Calculated properties

calcium nitride (P-3m1), (10-11) surface plane, 8.9 Å film by r2SCAN+D3(BJ) (remark: doubtful: it includes the strain energy of another functional's geometry) -> surface energy γ 0.97 J/m2
lanthanum tantalate (I4_1/a), (001) surface plane, 5.7 Å film by r2SCAN -> surface energy γ 0.79 J/m2
SrRu2Ge2 (Fddd), (010) surface plane, 7.8 Å film by PET-MAD-S 1.6 (machine-learned potential) -> surface energy γ 1.64 J/m2
CaZrP (P4/nmm), (100) surface plane, 6.2 Å film by PBEsol -> surface energy γ 1.34 J/m2
VW2GeSi5 (I4mm), (110) surface plane, 4.5 Å film by HSE06 (remark: doubtful: it includes the strain energy of another functional's geometry) -> surface energy γ 2.32 J/m2
AcHO2 (P2_1/m), (010) surface plane, 12.2 Å film by HSEsol (remark: doubtful: it includes the strain energy of another functional's geometry) -> surface energy γ 0.75 J/m2
PdNi2 (P-3m1), (10-11) surface, 8.8 Å film by r2SCAN+rVV10 (remark: doubtful: it includes the strain energy of another functional's geometry) -> surface energy γ 2.25 J/m2
CaNi2In2 (C2/m), (110) surface plane, 11.1 Å film by r2SCAN -> surface energy γ 1.08 J/m2
SrAg2GeS4 (I222), (001) surface plane, 3.8 Å film by r2SCAN+SOC (remark: doubtful: it includes the strain energy of another functional's geometry) -> surface energy γ 0.45 J/m2
SrNi2Si (Pmmn), (100) surface plane, 6.0 Å film by PBEsol -> surface energy γ 1.44 J/m2
Sc5In2Al (I4/mmm), (100) surface, 6.7 Å film by HSE06 (remark: doubtful: it includes the strain energy of another functional's geometry) -> surface energy γ 1.17 J/m2
Ba2MgAsSb (Cmc2_1), (100) surface plane, 9.5 Å film by PBEsol -> surface energy γ 0.72 J/m2
Co4Pd (R-3m), (10-11) surface plane, 8.8 Å film by optPBE-vdW (remark: doubtful: it includes the strain energy of another functional's geometry) -> surface energy γ 2.13 J/m2
La2Y3 (R-3m), (11-20) surface, 7.2 Å film by r2SCAN+SOC (remark: doubtful: it includes the strain energy of another functional's geometry) -> surface energy γ 1.02 J/m2
SrIn2I4 (C2/m), (100) surface plane, 6.1 Å film by r2SCAN -> surface energy γ 0.05 J/m2
ZnInAsSe (R3m), (11-20) surface, 8.3 Å film by LDA (remark: doubtful: it includes the strain energy of another functional's geometry) -> surface energy γ 0.58 J/m2